Computed values

## (100) silicon with a 2×1 dimer reconstruction and every dimer atom singly I-terminated, etch step (*Si)2(*SiI)SiI + HF(g) → (*Si)2(*SiI)SiF + HI(g) (HF replacing I), in-plane cell area of 1.18 nm²
r2SCAN+rVV10 results
remark: includes the strain of a crowded layer; its k-points omit Γ, so the gap may be too wide
vacuum-referenced highest occupied eigenvalue of the slab prior to the step: -5.53 eV
slab conduction band minimum (CBM) including surface states, relative to vacuum, before reaction: -4.13 eV
top of the slab's occupied states relative to vacuum at the end of the step, with any evolved gas removed: -5.52 eV

## (101)-oriented alpha-cristobalite SiO₂ with a silanol number of 4.9 OH/nm2 (all single silanols), reaction O-H* + ZnMe2 → O-ZnMe* + CH4 (first ligand exchange), simulation cell of area 1.63 nm²
r2SCAN+rVV10 results
top of the slab's occupied states referenced to vacuum after the step once any gaseous product has left: -7.23 eV
lowest unoccupied orbital energy of the slab on the vacuum scale after the step, once any gaseous product has left: -1.44 eV
change in outward dipole moment per cell from the pre-reaction to the post-reaction surface (any gaseous product removed): 0.20 e Å

## amorphous Si₃N₄ surface with 4.3 F/nm² and 4.3 NH/nm², etch step H(g) → H (on the site's neighbour N), with the surface's Si-N parted (the first reaction of H• near the Si-N back bond of (*N)2SiF2; once the site has reacted with 1 HF), near the site: one N that starts bonded to Si at 1.72, Si at 1.74 and Si at 1.77 Å, 1.16 nm² cell
r2SCAN+rVV10 results
remark: one patch of a glass that a learned potential made; one site of one small amorphous model; the surface is metastable, as it has a lower form
vacuum-referenced highest occupied eigenvalue of the slab prior to the step: -6.28 eV
slab conduction band minimum (CBM) including surface states, relative to vacuum, before reaction: -2.10 eV
change Δp in the outward component of the cell's electric dipole moment from the starting surface to the activated complex: -0.02 e Å
Hirshfeld partial charge on the reacting nitrogen in the transition state: -0.27 e

## monoclinic HfO₂(1̄11) hydroxylated to 2.3 terminal OH/nm² and 2.3 bridging OH/nm², reaction O-H* + InCp → O-In* + CpH (first ligand exchange), simulation cell of area 1.31 nm²
r2SCAN+rVV10 results
remark: other bonds change too
top of the slab's occupied states referenced to vacuum after the step once any gaseous product has left: -6.12 eV
lowest unoccupied orbital energy of the slab on the vacuum scale after the step, once any gaseous product has left: -2.22 eV
change in outward dipole moment per cell from the pre-reaction to the post-reaction surface (any gaseous product removed): 0.12 e Å

## otherwise clean Si(001)-2×1 with a top layer of Ge, reaction C3H7* → H* + C3H6(g) (β-hydride elimination; the group's β H atom goes to a surface Ge atom that is two bonds from its site) at the two atoms of one dimer (Ge-C3H7 and Ge-H), simulation cell of area 2.36 nm²
r2SCAN+rVV10 results
remark: a state with two lone dangling bonds may have a lower, spin-polarized form; its k-points omit Γ, so the gap may be too wide
top of the slab's occupied states referenced to vacuum after the step once any gaseous product has left: -5.23 eV
lowest unoccupied orbital energy of the slab on the vacuum scale after the step, once any gaseous product has left: -4.43 eV

## hydrogen-terminated germanium (110) with one Ge-H bond per top-layer atom, etch step (*Ge)(*GeH)2GeF + H2O(g) → (*GeH)2GeF(OH) + *GeH (H2O breaking the Ge-Ge back bond), in-plane cell area of 1.36 nm²
r2SCAN+rVV10 results
remark: its k-points omit Γ, so the gap may be too wide
vacuum-referenced highest occupied eigenvalue of the slab prior to the step: -5.18 eV
slab conduction band minimum (CBM) including surface states, relative to vacuum, before reaction: -3.05 eV

## clean (101̄0) surface of AlN, reaction AsH3(g) → AsH2* + H* (dissociative adsorption; AsH2 goes to the Al atom and H to the N atom) at two bonded surface atoms (bare Al and bare N), simulation cell of area 1.23 nm²
r2SCAN+rVV10 results
remark: its k-points omit Γ, so the gap may be too wide
position of the slab's highest filled level on the vacuum scale prior to the reaction step: -5.84 eV
lowest unoccupied orbital energy of the unreacted slab on the vacuum scale: -2.42 eV